We ran r2SCAN+rVV10 on the reaction O-ZrCl3* + NH3 → O-ZrCl2(NH2)* + HCl (co-reactant's ligand exchange; following O-H* + ZrCl4 → O-ZrCl3* + HCl; the grafted Zr is bonded to one O and one OH of the surface) on α-cristobalite SiO2(101) surface with a single-silanol density of 4.9 nm⁻² (cell cross-section 1.63 nm² parallel to the surface) and found that its TS distance between the H and Cl atoms that become bonded is 1.41 Å, its TS distance between the Zr and N atoms that become bonded is 2.09 Å, its TS bond length of the N–H bond that is cleaved is 1.55 Å, its TS bond length of the Zr–Cl bond that is cleaved is 3.58 Å and its lower bound on the imaginary frequency of the transition state is 94 cm^-1.